At the HSE06 on r2SCAN+rVV10 geometries level, a free-standing rhombohedral (R3) HfO₂(111) slab with 2 cation layers (indexed on a 5.1 × 5.1 × 5.1 Å cell, bare, faces named by its polarization as cut) (remark: not checked against measurements; the film left that phase as it relaxed, and what it became depends on the search; the k-mesh can miss a band edge) shows an ionisation energy of the positively polarised face of 7.92 eV, an IE of the P⁻ face of 7.92 eV, an electron affinity (positive polarization face) of 1.72 eV, an electron affinity (negative polarization face) of 1.72 eV and a calculated energy gap (counting any surface states) of 6.20 eV.